Calculated properties

formula & space group & functional & total magnetic moment per atom [μ_B/atom] \\
\hline
fcc metallic silver & - & r²SCAN+rVV10 & 0.00 \\
Ge3 Ni7 & No. 12 & r2SCAN & 0.00 \\